Simulation summary

With r²SCAN, we obtain for NaNi2O4 (P21/m) (remark: the magnetic order is undecided) a net magnetic moment μ of 0.14 Bohr magnetons per atom.
With GGA-PBE, we obtain for LaSeI (P2$_1$/c) a net magnetic moment μ of 0.00 Bohr magnetons per atom.
Calculations on Mn$_2$CrO$_4$ (C2/c) with r²SCAN+U (remark: the magnetic order is undecided) yield a net magnetic moment μ of 0.29 Bohr magnetons per atom. Experiment gives Mn2CrO4 (spinel) a saturation moment per atom of 0.154 μB.
Calculations on Ba$_8$Co$_6$Nb$_2$O$_{23}$ (P$\bar{3}$m1) with r²SCAN+U (remark: the magnetic order is undecided) yield a net magnetic moment μ of 0.26 Bohr magnetons per atom.
With r²SCAN, we obtain for SbCl$_2$F$_3$ (Cm) a net magnetic moment μ of 0.00 Bohr magnetons per atom.
With r²SCAN, we obtain for BaCu$_2$Mn$_2$S$_4$ (P2/m) a net magnetic moment μ of 0.00 Bohr magnetons per atom.
With HSE, we obtain for K$_2$SiN$_2$ (Ibam) a net magnetic moment μ of 0.00 Bohr magnetons per atom.
Calculations on Na8Sr3MgNi4F24 (P1) with r²SCAN (remark: the magnetic order is undecided) yield a net magnetic moment μ of 0.00 Bohr magnetons per atom.
With rev-vdW-DF2, we obtain for cesium selenide (Cmce) a net magnetic moment μ of 0.00 Bohr magnetons per atom.
With r²SCAN, we obtain for Be$_3$VN$_3$ (P$\bar{6}$m2) a net magnetic moment μ of 0.00 Bohr magnetons per atom.
With r²SCAN+rVV10, we obtain for RbIn$_3$Te$_4$ (P4/mcc) a net magnetic moment μ of 0.00 Bohr magnetons per atom.
With r²SCAN, we obtain for LaNiAm$_2$O$_6$ (P2/m) a net magnetic moment μ of 1.10 Bohr magnetons per atom.
With r²SCAN+rVV10, we obtain for Rb$_2$SnO$_2$ (P2$_1$2$_1$2$_1$) a net magnetic moment μ of 0.00 Bohr magnetons per atom.
With r²SCAN+rVV10, we obtain for KSi$_2$N$_3$ (Cmc2$_1$) a net magnetic moment μ of 0.00 Bohr magnetons per atom.
Calculations on V$_2$MoRuP$_4$ (Pc) with r²SCAN yield a net magnetic moment μ of 0.00 Bohr magnetons per atom.
With r²SCAN, we obtain for PaMg$_2$ (I4/mmm) (remark: the magnetic order is undecided) a net magnetic moment μ of 0.37 Bohr magnetons per atom.